Simulation summary

At the DFT (r2SCAN) level, TlFe2Te2 (space group Cmmm) shows a net spin moment of 0.0 μ_B/atom.
According to DFT (r2SCAN), Fe3Ni (space group P4/mmm) has a net spin moment of 2.3 μ_B/atom.
At the r²SCAN+rVV10 level, In2GaAlSiTe4 (space group P-3m1) shows a net spin moment of 0.0 μ_B/atom.
At the r²SCAN+U level, Cu3WO6 (space group Ia-3) shows a net spin moment of 0.0 μ_B/atom.
According to DFT (r2SCAN), LuYO3 (space group P63cm) has a net spin moment of 0.0 μ_B/atom.
At the DFT (r2SCAN) level, Hf3Te (space group Pm-3n) shows a net spin moment of 0.0 μ_B/atom.
According to DFT (r2SCAN), VMnCo4Ge2 (space group I41/amd) has a net spin moment of 1.0 μ_B/atom.
According to r²SCAN+rVV10, LiSb2Se4 (space group Fd-3m) has a net spin moment of 0.0 μ_B/atom.
According to DFT (r2SCAN), Cr3N (space group C2221) has a net spin moment of 0.0 μ_B/atom.
According to r²SCAN+rVV10, CuPtO2 (space group Pmna) has a net spin moment of 0.0 μ_B/atom.
At the r²SCAN+rVV10 level, Sr3Ge2P2 (space group P21/m) shows a net spin moment of 0.0 μ_B/atom.
According to DFT (r2SCAN), Tm5Lu3O12 (space group R-3) (remark: 4f moments left out) has a net spin moment of 0.0 μ_B/atom.